Computed values

DFT-LDA gives a (0001) slab of trisilicon tetranitride (~7 Å thick, outermost N replaced by As) an electron affinity χ of 4.17 eV.
r²SCAN predicts that a (11-20)-oriented surface of SnSi2Ge3 [P3m1] (6.1-Å-thick slab passivated with hydrogen) has an electron affinity χ of 3.14 eV.
GGA-PBE predicts that a (100)-oriented surface of Sr4CuCoN4 [C2/m] (18.6-Å-thick slab) has an electron affinity χ of 1.21 eV.
GGA-PBE gives a 2D sheet of Mo3TeSe5 (remark: doubtful) an electron affinity χ of 3.98 eV.
TPSS predicts that a 2D sheet of cobaltous chloride [P-3m1] (N = 2 layers) has an electron affinity χ of 5.60 eV.
r²SCAN gives a (111)-oriented surface of vacancy-ordered double perovskite cesium chlorostannate (17.9-Å-thick slab) an electron affinity χ of 3.81 eV.
r2SCAN+D4 predicts that a (110)-oriented surface of magnesium monoxide (9.0-Å-thick slab) has an electron affinity χ of 2.15 eV. Experimentally, MgO (Fm-3m) has an electron affinity of 0.85 eV.
RPBE gives a (10-10)-oriented surface of w-boron nitride (13.3-Å-thick slab) an electron affinity χ of 2.48 eV. In experiments on BN (cubic, F-43m), the electron affinity is -0.3 eV.
GGA-PBEsol gives a (100)-oriented surface of Cu3In2AlO6 [C2/m] (15.2-Å-thick slab) an electron affinity χ of 4.56 eV.
GGA-PBEsol predicts that a (311)-oriented surface of cubic calcium difluoride (9.7-Å-thick slab) has an electron affinity χ of 1.40 eV.
GGA-PBEsol gives the (11-20) surface of LiAgCl2 [R-3m] (3.7 Å film) an electron affinity χ of 3.17 eV.
GGA-PBE predicts that a (11-20)-oriented surface of NaSbSSe [R3m] (4.1-Å-thick slab) has an electron affinity χ of 2.86 eV.
HSE predicts that a (110) slab of TiSnS4 (film thickness ~8 Å, plane indexed on the ordered lattice, Te replacing the outermost S atoms) has an electron affinity χ of 5.25 eV.
GGA-PBEsol predicts that a (010)-oriented surface of GaBO2S [Ima2] (13.5-Å-thick slab) has an electron affinity χ of 5.08 eV.
GGA-PBE gives a 2D sheet of Hf3SSe5 [Cm] (N = 3 layers) (remark: doubtful) an electron affinity χ of 5.11 eV.
DFT-LDA predicts that a (001)-oriented surface of rutile hafnium(IV) oxide (4.8-Å-thick slab) has an electron affinity χ of 2.51 eV. When HfO2 (phase not stated) is measured, the electron affinity is 2.5 eV.